Calculated properties

[r2SCAN+rVV10 shifted to the HSE06 gap] TiAg2Rb2Se4 (space group #21): calculated blueshift of the absorption onset from the bandgap = 0.51 eV, direct-transition absorption onset at α = 10 × 10⁴ cm⁻¹ = 2.98 eV, direct optical absorption coefficient α at λ = 589 nm = 0.00 per μm, limiting efficiency of a 0.5-micrometre-thick solar cell based on the direct absorption spectrum = 9.0 %
[r2SCAN+rVV10 shifted to the HSE06 gap] SnPbRb2Cl6 (space group #14): calculated blueshift of the absorption onset from the bandgap = 0.13 eV, direct-transition absorption onset at α = 10 × 10⁴ cm⁻¹ = 3.43 eV, direct optical absorption coefficient α at λ = 589 nm = 0.00 per μm, limiting efficiency of a 0.5-micrometre-thick solar cell based on the direct absorption spectrum = 7.7 %
[r2SCAN shifted to the HSE06 gap] NpYCa2N4 (space group #10): calculated blueshift of the absorption onset from the bandgap = 0.03 eV, direct-transition absorption onset at α = 10 × 10⁴ cm⁻¹ = 2.40 eV, direct optical absorption coefficient α at λ = 589 nm = 4.4 per μm, limiting efficiency of a 0.5-micrometre-thick solar cell based on the direct absorption spectrum = 27.2 %
[r2SCAN+rVV10 shifted to the HSE06 gap] In2SrTe2Se2 (space group #66): calculated blueshift of the absorption onset from the bandgap = 0.53 eV, direct-transition absorption onset at α = 10 × 10⁴ cm⁻¹ = 2.87 eV, direct optical absorption coefficient α at λ = 589 nm = 0.00 per μm, limiting efficiency of a 0.5-micrometre-thick solar cell based on the direct absorption spectrum = 7.1 %
[r2SCAN shifted to the HSE06 gap] AlS (space group Pnnm): calculated blueshift of the absorption onset from the bandgap = 0.15 eV, direct-transition absorption onset at α = 10 × 10⁴ cm⁻¹ = 3.50 eV, direct optical absorption coefficient α at λ = 589 nm = 0.00 per μm, limiting efficiency of a 0.5-micrometre-thick solar cell based on the direct absorption spectrum = 7.1 %
[r2SCAN shifted to the HSE06 gap] PtRa2H4 (space group #139): calculated blueshift of the absorption onset from the bandgap = 0.07 eV, direct-transition absorption onset at α = 10 × 10⁴ cm⁻¹ = 2.59 eV, direct optical absorption coefficient α at λ = 589 nm = 0.00 per μm, limiting efficiency of a 0.5-micrometre-thick solar cell based on the direct absorption spectrum = 10.7 %
[r2SCAN shifted to the HSE06 gap] BiInCo2Nb2 (space group #122): calculated blueshift of the absorption onset from the bandgap = 0.28 eV, direct-transition absorption onset at α = 10 × 10⁴ cm⁻¹ = 1.74 eV, direct optical absorption coefficient α at λ = 589 nm = 67 per μm, limiting efficiency of a 0.5-micrometre-thick solar cell based on the direct absorption spectrum = 26.3 %
[r2SCAN+U shifted to the HSE06 gap] VTiFrF6 (space group #74): calculated blueshift of the absorption onset from the bandgap = 0.25 eV, direct-transition absorption onset at α = 10 × 10⁴ cm⁻¹ = 2.23 eV, direct optical absorption coefficient α at λ = 589 nm = 4.7 per μm, limiting efficiency of a 0.5-micrometre-thick solar cell based on the direct absorption spectrum = 16.3 %
[r2SCAN+rVV10 shifted to the HSE06 gap] BiY2Tl3S6 (space group #12): calculated blueshift of the absorption onset from the bandgap = 0.89 eV, direct-transition absorption onset at α = 10 × 10⁴ cm⁻¹ = 2.81 eV, direct optical absorption coefficient α at λ = 589 nm = 0.00 per μm, limiting efficiency of a 0.5-micrometre-thick solar cell based on the direct absorption spectrum = 7.9 %
[r2SCAN+U shifted to the HSE06 gap] RaCrP2O8 (space group #12): calculated blueshift of the absorption onset from the bandgap = 0.10 eV, direct-transition absorption onset at α = 10 × 10⁴ cm⁻¹ = 1.96 eV, direct optical absorption coefficient α at λ = 589 nm = 8.3 per μm, limiting efficiency of a 0.5-micrometre-thick solar cell based on the direct absorption spectrum = 23.2 %
[r2SCAN+U shifted to the HSE06 gap] orthorhombic MnSmO3 (remark: 4f levels left out): calculated blueshift of the absorption onset from the bandgap = 0.86 eV, direct-transition absorption onset at α = 10 × 10⁴ cm⁻¹ = 2.87 eV, direct optical absorption coefficient α at λ = 589 nm = 0.028 per μm, limiting efficiency of a 0.5-micrometre-thick solar cell based on the direct absorption spectrum = 7.2 %
[r2SCAN+U shifted to the HSE06 gap] W2CaO6 (space group #12): calculated blueshift of the absorption onset from the bandgap = 0.07 eV, direct-transition absorption onset at α = 10 × 10⁴ cm⁻¹ = 2.03 eV, direct optical absorption coefficient α at λ = 589 nm = 12 per μm, limiting efficiency of a 0.5-micrometre-thick solar cell based on the direct absorption spectrum = 23.5 %
[r2SCAN+rVV10 shifted to the HSE06 gap] PaBa2KS5 (space group #71): calculated blueshift of the absorption onset from the bandgap = 0.25 eV, direct-transition absorption onset at α = 10 × 10⁴ cm⁻¹ = 3.12 eV, direct optical absorption coefficient α at λ = 589 nm = 0.00 per μm, limiting efficiency of a 0.5-micrometre-thick solar cell based on the direct absorption spectrum = 7.7 %
[r2SCAN+rVV10 shifted to the HSE06 gap] C22H16N2O2 (space group #2): calculated blueshift of the absorption onset from the bandgap = 0.19 eV, direct-transition absorption onset at α = 10 × 10⁴ cm⁻¹ = 2.14 eV, limiting efficiency of a 0.5-micrometre-thick solar cell based on the direct absorption spectrum = 13.8 %
[r2SCAN shifted to the HSE06 gap] MgYbH4 (space group #36): calculated blueshift of the absorption onset from the bandgap = 0.31 eV, direct-transition absorption onset at α = 10 × 10⁴ cm⁻¹ = 2.13 eV, direct optical absorption coefficient α at λ = 589 nm = 6.8 per μm, limiting efficiency of a 0.5-micrometre-thick solar cell based on the direct absorption spectrum = 17.6 %
[r2SCAN+U shifted to the HSE06 gap] TaTiO4 (space group #35): calculated blueshift of the absorption onset from the bandgap = 0.05 eV, direct-transition absorption onset at α = 10 × 10⁴ cm⁻¹ = 2.03 eV, limiting efficiency of a 0.5-micrometre-thick solar cell based on the direct absorption spectrum = 26.1 %